Simulation summary

| formula | space group | case | method | remark | largest displacement magnitude among host-lattice atoms [angstrom] |
|---|---|---|---|---|---|
| CaYPd₈B₂ | P3̄1m | neutral B antisite on the Pd site (B_{Pd}) (13-fold site), supercell of 36 atoms | r²SCAN | - | 0.812 |
| SnPt₄Se₁₀ | P3̄m1 | neutral interstitial Pt (Ptᵢ), supercell of 45 atoms | r²SCAN+D3(BJ) | - | 0.426 |
| Fe₆CoGe | R3̄m | neutral B at an interstitial site (Bᵢ), supercell of 32 atoms | r²SCAN | - | 0.406 |
| KICl₂ | R3̄m | neutral H at an interstitial site (Hᵢ), supercell of 28 atoms | HSE | - | 1.738 |
| La4NP2Bi | Cmcm | neutral La vacancy (next to 2 N), 32-atom cell | r²SCAN | - | 0.932 |
| hcp Hf | P6₃/mmc | neutral N at an interstitial site (Nᵢ), supercell of 36 atoms | r²SCAN | - | 0.029 |
| ordered In₀.₂₅Al₀.₇₅P | Pm | neutral H at an interstitial site (Hᵢ), supercell of 32 atoms | r²SCAN | - | 0.288 |
| K2RuBr6 | C2/m | neutral H interstitial, 36-atom cell | r²SCAN | - | 0.438 |
| Ca2ZrPd9 | P4/mmm | neutral Zr interstitial, 24-atom cell | r²SCAN | - | 1.042 |
| Ag₂CrGaF₈ | Cmmm | neutral vacant F site (Va_{F}) (next to 1 Ga), supercell of 24 atoms | r²SCAN | - | 0.282 |
| MoSTe | P3m1 | neutral Mo antisite on the Te site (Mo_{Te}) (site 1 of 3), supercell of 36 atoms | r²SCAN+rVV10 | - | 0.076 |
| Ti2CGe MAX phase | P63/mmc | neutral C interstitial, 32-atom cell | r²SCAN | - | 0.132 |
| ordered Mg₀.₄Cd₀.₆S₀.₈Te₀.₂ | R3m | neutral interstitial Mg (Mgᵢ), supercell of 40 atoms | r²SCAN | doubtful: the cell, or its vacuum, may be too small for this result | 0.342 |
| V₆PtAl | Pm3̄ | neutral C at an interstitial site (Cᵢ), supercell of 32 atoms | r²SCAN | - | 0.385 |
| Pt₂B | Fddd | neutral H at an interstitial site (Hᵢ), supercell of 24 atoms | r²SCAN | - | 0.053 |
| Ge₂VF₈ | C2/m | neutral interstitial Ge (Geᵢ), supercell of 33 atoms | rVV10 | - | 0.787 |
| Mg₃HfTi₂N₆ | C2/m | neutral interstitial N (Nᵢ), supercell of 48 atoms | r²SCAN | - | 0.428 |
| Hf₃Rh₂NiInAl₂ | Cm | neutral vacant Al site (Va_{Al}), supercell of 27 atoms | r²SCAN | - | 0.213 |
| ordered Cd₀.₇₅Zn₀.₂₅S₀.₁₂₅Se₀.₈₇₅ | P3m1 | neutral interstitial Cd (Cdᵢ), supercell of 48 atoms | HSE | - | 0.155 |
| SrMg₂Zn₉ | C2/m | neutral He at an interstitial site (Heᵢ), supercell of 36 atoms | r²SCAN | - | 0.317 |
| ordered Ga₀.₈Al₀.₂P₀.₈As₀.₂ | I4̄ | neutral Li at an interstitial site (Liᵢ), supercell of 30 atoms | r²SCAN | - | 0.077 |
| LaAlGe | P6̄m2 | neutral C at an interstitial site (Cᵢ), supercell of 24 atoms | GGA-PBEsol | - | 0.172 |
| Nb₂VPd₉ | P4/mmm | neutral B at an interstitial site (Bᵢ), supercell of 24 atoms | r²SCAN | - | 0.174 |
| Hf₄AuZn₃ | Pmm2 | neutral interstitial Au (Auᵢ), supercell of 32 atoms | r²SCAN | doubtful: a label or description may not fit the structure that was computed | 2.254 |